DFT results

formula; symmetry; system; method; remark; substitution energy [eV]
titanium trisulfide; P21/m; Sc-on-Ti substitution, 1-in-8 replacement; DFT-LDA; doubtful: it includes the strain energy of another functional's geometry; -0.11
GeSi3C3Sn; Amm2; N-on-C substitution (4-fold site), 1-in-12 replacement; r2SCAN-L; doubtful: it includes the strain energy of another functional's geometry; -1.36
InNiSn; F-43m; Co-on-Ni substitution, 1-in-8 replacement; DFT (r2SCAN); -; 0.77
D019 Fe3Ge; P63/mmc; Pd-on-Ge substitution, 1-in-6 replacement; LAK; doubtful: it includes the strain energy of another functional's geometry; 0.21
A15 W3Si; -; Zn-on-Si substitution, 1-in-8 replacement; DFT (r2SCAN); -; 0.61
Sb4SeTe5; R3m; Sn-on-Sb substitution (site 2 of 4), 1-in-16 replacement; rVV10; -; -0.31
gamma-CuTi-type TiAg; -; vanadium-on-Ti substitution, 1-in-16 replacement; DFT (PBEsol); -; 0.68
Ca3Au4; R-3; Ga-on-Au substitution (site 1 of 3), 1-in-16 replacement; PET-OMAD-S (machine-learned potential); -; 0.81
IrCuAl2; Fm-3m; Ga substituting for Al, 1 in 16; DFT (r2SCAN); -; 0.87
RbCrCl3; C2/c; Sb-on-Cr substitution (site 2 of 2), 1-in-8 replacement; r2SCAN+rVV10; "not the ground state; doubtful: it includes the strain energy of another functional's geometry"; 2.75
Mg2ZrO4; I41/amd; Ga-on-Mg substitution, 1-in-8 replacement; vdW-DF3-opt1; doubtful: it includes the strain energy of another functional's geometry; 4.49
Co4PdSe8; I-4m2; Al-on-Co substitution, 1-in-8 replacement; DFT-LDA; doubtful: it includes the strain energy of another functional's geometry; -1.07
Hf6RhSn2; P-62m; Sc-on-Hf substitution (13-fold site), 1-in-18 replacement; hybrid DFT (HSE06); -; -0.22
BaCu4As2; R-3m; Si substituting for As, 1 in 8; DFT (PBEsol); -; 0.43
delafossite silver indium oxide; R-3m; W-on-Ag substitution, 1-in-7 replacement; mBEEF; doubtful: it includes the strain energy of another functional's geometry; 2.84
Sc2InN3; Pmmm; Zn-on-In substitution, 1-in-4 replacement; rev-vdW-DF2; doubtful: it includes the strain energy of another functional's geometry; 0.66
MgCdZn2Se4; I-42m; Br-on-Se substitution, 1-in-16 replacement; hybrid DFT (HSE06); doubtful: it includes the strain energy of another functional's geometry; 1.56
Co5B2Si; Fmmm; Ir-on-Co substitution (3-fold site), 1-in-20 replacement; DFT (r2SCAN); -; 0.06
Y2Pd3ZnSi4; P-4m2; Fe-on-Pd substitution (5-fold site), 1-in-12 replacement; hybrid DFT (HSE06); -; 1.98
HfWSi; Pnma; Ir-on-W substitution, 1-in-8 replacement; DFT (PBEsol); -; -0.16
Ti3Ni2Si4; C2/m; Co substituting for Ni, 1 in 8; optPBE-vdW; doubtful: it includes the strain energy of another functional's geometry; 0.07
V3C2Si; P63/mmc; Al substituting for Si, 1 in 8; DFT-LDA; doubtful: it includes the strain energy of another functional's geometry; -0.09
Pd2F5; P-1; Cl-on-F substitution (site 2 of 3), 1-in-20 replacement; AM05; doubtful: it includes the strain energy of another functional's geometry; 1.12
Sn2Ge7Si7; Pm; P-on-Sn substitution (next to 3 Ge and 1 Si), 1-in-4 replacement; DFT (PBEsol); -; 0.01